A Hf atom occupying a Cr lattice site (HfCr) in cubic TiCr2 (Fd-3m) (1 in 16) was studied in DFT (LDA) (remark: doubtful: it includes the strain energy of another functional's geometry), where its substitutional energy equals 1.60 eV. A Gd atom occupying a La lattice site (GdLa) (18-fold site) in hexagonal LaCo4B (P6/mmm) (1 in 6) was studied in PET-OMat-S (machine-learned potential), where its substitutional energy equals -0.55 eV.